Calculations on Ta₃GeO₈ (I4̄2m, tetragonal) with r²SCAN (remark: doubtful: it includes the strain energy of another functional's geometry) yield a ΔHf of -2.50 eV atom⁻¹.

Calculations on In₃PAs₂ (I4̄m2, tetragonal) with PBEsol yield a ΔHf of -0.20 eV atom⁻¹.

Calculations on ordered W₀.₅Mo₀.₅O₃ (Cmcm, orthorhombic) (Cmcm order with 67% unlike pairs) with SCAN (remark: doubtful: it includes the strain energy of another functional's geometry) yield a ΔHf of -2.17 eV atom⁻¹.

Calculations on Cd₃CoC₄O₁₂ (R3̄, rhombohedral) with PBE+U yield a ΔHf of -1.74 eV atom⁻¹.

With PBE, we obtain for MnPbSTe (R3m, rhombohedral) (remark: not the ground state; doubtful: it includes the strain energy of another functional's geometry) a ΔHf of -0.28 eV atom⁻¹.

When TaC (Fm-3m) is measured, the formation enthalpy is -35 kcal/mol (298 K). Calculations on tantalum monocarbide (TaC) (P3m1, trigonal) with PBE (remark: doubtful: it includes the strain energy of another functional's geometry) yield a ΔHf of -0.09 eV atom⁻¹.

Calculations on Lu₂TaNbO₈ (P2, monoclinic) with LAK (remark: doubtful: it includes the strain energy of another functional's geometry) yield a ΔHf of -3.51 eV atom⁻¹.

With PET-OMat-S (machine-learned potential), we obtain for Rb₃TaSe₄ (I4̄2m, tetragonal) a ΔHf of -1.07 eV atom⁻¹.

Calculations on TaWMo (Amm2, orthorhombic) with LDA (remark: doubtful: it includes the strain energy of another functional's geometry) yield a ΔHf of -0.09 eV atom⁻¹.

Calculations on LaLuS3 (P3m1) with PBE yield a ΔHf of -2.01 eV atom⁻¹.

Calculations on MgZnZr₂O₆ (Cm, monoclinic) with MACE-MPA-0 (machine-learned potential) yield a ΔHf of -2.86 eV atom⁻¹.

With rev-vdW-DF2, we obtain for ordered WS₀.₇₅Se₁.₂₅ (P3m1, trigonal) a ΔHf of -0.71 eV atom⁻¹.

Calculations on Sn₂Ge₅C (P3m1, trigonal) with MACE-MPA-0 (machine-learned potential) yield a ΔHf of 0.29 eV atom⁻¹.

In experiments on AlCu (C2/m), the formation enthalpy is -0.207 eV/atom (η2). With r²SCAN, we obtain for η2-AlCu (C2/m) (started as P-1) (remark: doubtful: it includes the strain energy of another functional's geometry) a ΔHf of -0.24 eV atom⁻¹.

Calculations on CaMgNH (I4̄m2, tetragonal) with WC yield a ΔHf of -0.85 eV atom⁻¹.

With AM05, we obtain for AgInSb₂ (C2/m, monoclinic) a ΔHf of 0.14 eV atom⁻¹.

Calculations on ordered Hf₀.₅Zr₀.₅Se₂ (P2₁/m, monoclinic) with PBEsol yield a ΔHf of -1.28 eV atom⁻¹.

Calculations on ZrAlC₂ (P4/mmm, tetragonal) with PBEsol yield a ΔHf of -0.02 eV atom⁻¹.

With PET-OMat-S (machine-learned potential), we obtain for tantalum phosphide (TaP) (I4₁md, tetragonal) a ΔHf of -0.92 eV atom⁻¹.

Calculations on lead hafnate (PbHfO₃) (Pnma, orthorhombic) with WC yield a ΔHf of -2.71 eV atom⁻¹.

Calculations on PbAl₂HfO₆ (R32, rhombohedral) with r²SCAN yield a ΔHf of -2.84 eV atom⁻¹.

Calculations on LaBiS₃ (P3m1, trigonal) with PET-OMat-S (machine-learned potential) yield a ΔHf of -1.20 eV atom⁻¹.

With PET-MAD-S 1.6 (machine-learned potential), we obtain for CaAgAs (P63/mmc) a ΔHf of -0.87 eV atom⁻¹.

With rev-vdW-DF2, we obtain for NbW₃S₈ (P6̄m2, hexagonal) a ΔHf of -1.02 eV atom⁻¹.